{"compound": "zinc-blende ZnSe", "space_group": "F-43m", "system": "H_{i}, net charge +1 e", "method": "PBEsol", "remark": "its small supercell probably lowers the symmetry; rough, as an atom is too loosely held to be harmonic", "H self-force constant along the softest principal axis [eV/Å²]": 0.4, "on-site force constant of H along the intermediate principal axis [eV/Å²]": 0.4, "on-site force constant of H along the stiffest direction [eV/Å²]": 17.1}